Computed values

Within DFT (r2SCAN), La2Ni2I (C2) is found to have a shear elastic modulus of 13 GPa and an E of 36 GPa.

Ni2MnSeS2 (P6_3/mmc) was studied in DFT (r2SCAN), where its shear elastic modulus equals 52 GPa and its E equals 133 GPa.

Hf4NH5 (R-3m) was studied in DFT (r2SCAN), where its shear elastic modulus equals 40 GPa and its E equals 112 GPa.

Within DFT (PBEsol), ZnSc4Ge3O4 (P-4m2) is found to have a shear elastic modulus of 41 GPa and an E of 108 GPa.

Within DFT (r2SCAN), Nd3NiGa10 (Pmmm) is found to have a shear elastic modulus of 58 GPa and an E of 142 GPa.

Within DFT (PBEsol), La2Ge2Te (R-3m) is found to have a shear elastic modulus of 26 GPa and an E of 69 GPa.

Within DFT (PBEsol), CaPdSi3 (I4mm) is found to have a shear elastic modulus of 38 GPa and an E of 101 GPa.

MgInAlS4 (Imma) was studied in r²SCAN+rVV10, where its shear elastic modulus equals 35 GPa and its E equals 91 GPa.

Bi4Nb20O13 (P4/mmm) was studied in DFT (r2SCAN), where its shear elastic modulus equals 69 GPa and its E equals 183 GPa.

MgAu2O3 (P6_322) was studied in DFT (r2SCAN), where its shear elastic modulus equals 48 GPa and its E equals 130 GPa.

CdScTe (P4/nmm) was studied in r²SCAN+rVV10, where its shear elastic modulus equals 28 GPa and its E equals 73 GPa.

AlAs (P6_3mc) was studied in DFT (r2SCAN), where its shear elastic modulus equals 44 GPa and its E equals 111 GPa. As measured, AlAs (F-43m) has a shear modulus of 42.4 GPa and a Young's modulus of 116 GPa.

Within DFT (r2SCAN), ordered ScGa0.5Al2.5 (P4/mmm) is found to have a shear elastic modulus of 77 GPa and an E of 180 GPa.

Within DFT (r2SCAN), cubic ZrC is found to have a shear elastic modulus of 172 GPa and an E of 413 GPa. In the lab, it shows a shear modulus of 170 GPa (single crystal) and a Young's modulus of 400 GPa (B1).

Within r²SCAN+U+rVV10, alpha-VO(SO4) (P4/n) is found to have a shear elastic modulus of 57 GPa and an E of 131 GPa.

Ti2AlC (P4/nmm) was studied in DFT (r2SCAN), where its shear elastic modulus equals 93 GPa and its E equals 231 GPa. Experimentally, Ti2AlC (P63/mmc) has a shear modulus of 118 GPa and a Young's modulus of 277.6 GPa (polycrystal, 298 K, resonant ultrasound spectroscopy).

Pb8Ti8O23 (Pm) was studied in r²SCAN+U, where its shear elastic modulus equals 37 GPa and its E equals 93 GPa.

Within r²SCAN+rVV10, Ca2Y3Te4Cl2 (P-3m1) is found to have a shear elastic modulus of 18 GPa and an E of 47 GPa.

Within DFT (r2SCAN), Hf2CoCuSn2 (P-42c) is found to have a shear elastic modulus of 81 GPa and an E of 201 GPa.

Within r²SCAN+rVV10, Ba2SiS4 (Pnma) is found to have a shear elastic modulus of 19 GPa and an E of 49 GPa.

Within r²SCAN+U, NaMoO2 (P6_3mc) is found to have a shear elastic modulus of 45 GPa and an E of 117 GPa.

Within DFT (r2SCAN), Ca2Th3BAs3 (P6_3/mcm) is found to have a shear elastic modulus of 37 GPa and an E of 94.8 GPa.

FeV3O8 (P1) was studied in r²SCAN+U, where its shear elastic modulus equals 81 GPa and its E equals 207 GPa.

RbLuF4 (P21/m) was studied in DFT (r2SCAN), where its shear elastic modulus equals 15 GPa and its E equals 40 GPa.

Within DFT (r2SCAN), YCo3O6 (P2_1/c) is found to have a shear elastic modulus of 116 GPa and an E of 297 GPa.

Ir2PtInSn2 (Amm2) was studied in DFT (r2SCAN), where its shear elastic modulus equals 75 GPa and its E equals 196 GPa.

Ta11CoSi4 (P-1) was studied in DFT (r2SCAN), where its shear elastic modulus equals 92 GPa and its E equals 240 GPa.

Within r²SCAN+U, Nb6V3O11 (Cm) is found to have a shear elastic modulus of 115 GPa and an E of 288 GPa.

Within r²SCAN+rVV10, AgAlSnSe4 (I-4) is found to have a shear elastic modulus of 16 GPa and an E of 41 GPa.

MnPdO4 (P2_12_12) was studied in r²SCAN+U, where its shear elastic modulus equals 116 GPa and its E equals 296 GPa.

MgIn2SnAs4 (I-42m) was studied in r²SCAN+rVV10, where its shear elastic modulus equals 26 GPa and its E equals 69 GPa.

Ti2MoGeC (Cmcm) was studied in DFT (PBEsol), where its shear elastic modulus equals 100 GPa and its E equals 256 GPa.